Simulation summary

Calculations on CrNaSe<sub>2</sub> (#166) ([1-100] axis strained uniaxially by -0.75%) with PBEsol (remark: doubtful) yield a reciprocal of the direction-averaged inverse hole effective mass of 3.313 m_0. With PBE, we obtain for AlGa<sub>2</sub>InO<sub>6</sub> (#8) (-1.6% (001) biaxial strain) (remark: doubtful) a reciprocal of the direction-averaged inverse hole effective mass of 2.776 m_0. With RPBE, we obtain for AuCl<sub>4</sub>Ga (#12) (remark: doubtful) a reciprocal of the direction-averaged inverse hole effective mass of 3.374 m_0. With PBEsol, we obtain for Ga2Al2P3As (Amm2) (+1.8% shear strain between [001] and [010]) a reciprocal of the direction-averaged inverse hole effective mass of 0.244 m_0, a strain energy of 1.276 meV/atom and a σ<sub>shear</sub> of 1.085 GPa. With GLLB-SC, we obtain for AgCl<sub>6</sub>Cs<sub>2</sub>Y (#225) a reciprocal of the direction-averaged inverse hole effective mass of 0.890 m_0. With PBE+D3(BJ), we obtain for InGaS2 (P-6m2) (+2% biaxial strain in the (0001) plane) a reciprocal of the direction-averaged inverse hole effective mass of 0.278 m_0, a strain energy of 5.719 meV/atom and an average in-plane stress (tensile positive) of 2.009 GPa. Calculations on Ga2Al3NP4 (Cm) (-1% biaxial strain in the (100) plane) with PBEsol (remark: doubtful) yield a reciprocal of the direction-averaged inverse hole effective mass of 0.316 m_0. Calculations on Al<sub>2</sub>In<sub>2</sub>OS<sub>5</sub> (#5) (uniaxial strain ∥ [100]: +2%, transverse dimensions constant) with r2SCAN yield a reciprocal of the direction-averaged inverse hole effective mass of 0.632 m_0, a strain energy of 3.237 meV/atom and an applied uniaxial stress (σ > 0 for tension) of 2.804 GPa. With vdW-DF-C09, we obtain for Li<sub>2</sub>S (#62) a reciprocal of the direction-averaged inverse hole effective mass of 0.723 m_0. With PBEsol, we obtain for CGa<sub>2</sub>S (#160) a reciprocal of the direction-averaged inverse hole effective mass of 0.278 m_0, a Hill shear modulus of 54.06 GPa, an isotropic Young's modulus in the Voigt–Reuss–Hill (VRH) scheme of 136.8 GPa, a single-crystal elastic constant C11 of 218.9 GPa and a single-crystal elastic constant C12 of 69.74 GPa. Calculations on Ge<sub>5</sub>Si<sub>9</sub> (#160) ([0001] axis strained uniaxially by +1.5%) with PBE yield a reciprocal of the direction-averaged inverse hole effective mass of 0.149 m_0, a strain energy of 2.328 meV/atom and an applied uniaxial stress (σ > 0 for tension) of 2.373 GPa. With WC, we obtain for In2ScAlN4 (Cm) (+2% uniaxial strain along [100]) (remark: doubtful) a reciprocal of the direction-averaged inverse hole effective mass of 1.605 m_0. With RPBE, we obtain for Mg<sub>2</sub>O<sub>6</sub>SiSn (#146) (remark: doubtful) a reciprocal of the direction-averaged inverse hole effective mass of 2.148 m_0. Calculations on LaLuO<sub>8</sub>Ta<sub>2</sub> (#3) (with the lattice vectors of YLuTa<sub>2</sub>O<sub>8</sub>) with r2SCAN (remark: doubtful) yield a reciprocal of the direction-averaged inverse hole effective mass of 2.067 m_0. Calculations on Cs2Pt3S2Se2 (Fmm2) (+1.5% uniaxial strain along [100]) with PBEsol yield a reciprocal of the direction-averaged inverse hole effective mass of 1.008 m_0, a strain energy of 0.762 meV/atom and an applied uniaxial stress (σ > 0 for tension) of 0.604 GPa. Calculations on Hf<sub>3</sub>O<sub>8</sub>Zr (#25) ([001] axis strained uniaxially by +0.5%) with PBEsol (remark: doubtful) yield a reciprocal of the direction-averaged inverse hole effective mass of 1.164 m_0. Calculations on Sn3SiO8 (R-3) (-1% biaxial strain in the (0001) plane) with PBEsol (remark: doubtful) yield a reciprocal of the direction-averaged inverse hole effective mass of 3.000 m_0. With optB86b-vdW, we obtain for MoO<sub>9</sub>TeW (#164) (P-3m1-ordered, unlike-pair fraction 100%) (remark: doubtful) a reciprocal of the direction-averaged inverse hole effective mass of 1.532 m_0. Calculations on Mg4SSeTe2 (No. 39) with PBEsol (remark: doubtful) yield a reciprocal of the direction-averaged inverse hole effective mass of 0.707 m_0. Calculations on Li<sub>2</sub>NbO<sub>6</sub>Ta (#148) with LDA yield a reciprocal of the direction-averaged inverse hole effective mass of 1.579 m_0, a Hill shear modulus of 103.0 GPa, an isotropic Young's modulus in the Voigt–Reuss–Hill (VRH) scheme of 254.4 GPa, a single-crystal elastic constant C11 of 287.4 GPa and a single-crystal elastic constant C12 of 59.31 GPa. Calculations on Al<sub>3</sub>As<sub>2</sub>P (#36) ([010] axis strained uniaxially by +3%) with PBEsol+D3 yield a reciprocal of the direction-averaged inverse hole effective mass of 0.329 m_0. With PBE+rVV10L, we obtain for Ge<sub>2</sub>N<sub>4</sub>Sn (#11) (remark: doubtful) a reciprocal of the direction-averaged inverse hole effective mass of 5.657 m_0. Calculations on InGaO3 (R-3) (+2.4% biaxial strain in the (0001) plane, other dimensions held) with GLLB-SC yield a reciprocal of the direction-averaged inverse hole effective mass of 2.898 m_0. With r2SCAN, we obtain for brannerite-type O<sub>6</sub>ThTi<sub>2</sub> a reciprocal of the direction-averaged inverse hole effective mass of 1.281 m_0.